Computed values

compound & symmetry & case & theory & remark & Mo 3d BE shift vs. pristine crystal [eV] \\
\hline
2H-MoS2 & P63/mmc & Re on Mo's site next to Se on S's site, 2H polytype, at the measured lattice, charge +1, atom: Mo with 5 S at 2.40 Å and 1 Se at 2.52 Å, 2.5 Å from the defect & PBEsol ΔSCF on r²SCAN geometries & such values missed their lab check, which had only other elements & 0.38 \\